According to PBEsol, polar orthorhombic (Pca21) Hf0.5Zr0.5O2 with Mg on 3.12% of the cation sites and compensating vacancies on 1.56% of the O sites (clamped to the polar phase's (111) plane at +2% biaxial strain, in its own lowest orientation, one quasi-random Zr16Hf15MgO63 cell) (remark: not checked against measurements) has a minimum pseudocubic lattice parameter of 5.079 Å, an intermediate pseudocubic lattice parameter of 5.095 Å and a longest pseudocubic lattice parameter of 5.282 Å.